Simulation summary

| Compound | Case | Functional | Remark | Forward-switching intrinsic Ec, from the steepest gradient of the energy–polarization path [MV/cm] | Intrinsic Ec from the steepest slope of the path (backward) [MV/cm] |
|---|---|---|---|---|---|
| Lu,Ta-codoped polar orthorhombic Hf₀.₅Zr₀.₅O₂ (Pca2₁) with 6.25% Lu and 6.25% Ta on the cation sites | stress-free, one Hf₁₄Zr₁₄Lu₂Ta₂O₆₄ SQS, homogeneous ferroelectric reversal along the tetragonal-mediated path | PBEsol | the same calculation in r2SCAN+rVV10 missed its lab check; real films switch at far lower fields | 14.7 | 13.4 |
| polar Pca2₁ phase of HfO₂ with 6.25 cat.% Al and F on 3.12% of anion sites | zero stress, single Hf₃₀Al₂O₆₂F₂ SQS cell, homogeneous polarization switching with polar and spacer layers interchanged | PBEsol | the same calculation in r2SCAN+rVV10 missed its lab check; real films switch at far lower fields | 12.6 | 10.7 |
| polar Pca2₁ phase of ZrO₂ with 3.12 cat.% Co and compensating vacancies on 1.56% of O sites | stress-free, one Zr₃₁CoO₆₃ SQS, homogeneous ferroelectric reversal along the tetragonal-mediated path | LDA | the same calculation in r2SCAN+rVV10 missed its lab check; real films switch at far lower fields | 8.2 | 7.3 |
| orthorhombic Pca2₁ HfO₂ | coherent (nucleation-free) switching with polar-spacer role reversal, (011) film, +3% biaxial strain | r2SCAN+rVV10 | this method missed its lab check; real films switch at far lower fields | 9.2 | 9.2 |